DFT results

- Cr2MnZnF8 (space group C2/m), (100) surface, 10.2 Å film: HSE06 (remark: not the ground state) net magnetization 1.08 μB/atom
- CoNiSi (space group Pnma), (110) surface, 4.4 Å film: HSE06 net magnetization 0.56 μB/atom
- Pd5 V1 (010) surface (space group Cmmm), 5.7 Å slab: r2SCAN net magnetization 0.24 μB/atom
- Co3 Sc2 Zr1 (space group P4/mmm): r2SCAN net magnetization 0.23 μB/atom
- Mo1 S3 Se1 V1 (space group Cm): r2SCAN+D3(BJ) net magnetization 0.15 μB/atom
- Pd1 Ta8, (100) slab, thickness ~10 Å, V replacing the outermost Ta atoms: r2SCAN net magnetization 0.75 μB/atom
- Fe1 Pd3 (11-20) surface (space group R-3m), 8.2 Å slab: PBEsol net magnetization 0.98 μB/atom
- Hf1 O11 Sr4 Ti3 (space group Pm): r2SCAN net magnetization 0.10 μB/atom
- wolframite-type FeMoO4 (space group P2/c), (001) surface, 7.3 Å film: HSE06 net magnetization 0.67 μB/atom
- Ba1 Eu2 Ni1 O5 (100) surface (space group Immm), 5.7 Å slab: PBEsol net magnetization 1.48 μB/atom
- Co1 Ga1 Ru1 V1 (110) surface (space group F-43m), 8.2 Å slab: WC net magnetization 0.00 μB/atom
- Co4 Cu1, (110) slab, around 12 Å thick, {210} surface in the parent cubic setting, substitutional Ni on the outermost Co sites: HSE06 net magnetization 1.45 μB/atom
- CmCl3 (10-10) surface (space group P63/m), 19.1 Å slab: HSE12 net magnetization 1.75 μB/atom
- Cu1 Nb2 O6 (space group P-1): r2SCAN+D3(BJ) (remark: not the ground state) net magnetization 0.11 μB/atom
- Fe4 Ge1 (110) surface (space group I4/m), 4.4 Å slab: r2SCAN net magnetization 2.28 μB/atom
- Co1 Sb2 Sm1 (space group P4/nmm): r2SCAN net magnetization 1.73 μB/atom
- Co1 P2 U1 (100) surface (space group P4/nmm), 7.3 Å slab: SCAN+rVV10 (remark: doubtful) net magnetization 0.44 μB/atom
- Co3 Ni2 Pd1 (11-20) surface (space group P-6m2), 5.1 Å slab: vdW-DF2 net magnetization 1.18 μB/atom
- Ni3 V2 (space group Cmcm): PBEsol net magnetization 0.25 μB/atom
- Ti2VO6 (space group Pnnm): LDA net magnetization 0.11 μB/atom
- Co5RuGe2Si (space group Amm2): optB88-vdW net magnetization 0.60 μB/atom
- Cu1 Fe1 Sb2 Te2 (space group Pmc21): LDA (VWN) (remark: not the ground state) net magnetization 0.41 μB/atom
- Co1 Ni3 (space group P4/mmm): PBEsol net magnetization 0.88 μB/atom; vs experiment: Co0.25Ni0.75 (alloy, Fm-3m): saturation moment per atom 0.89 μB
- orthorhombic GdMnO3 (001) surface, 10.6 Å slab: r2SCAN (remark: not the ground state) net magnetization 2.20 μB/atom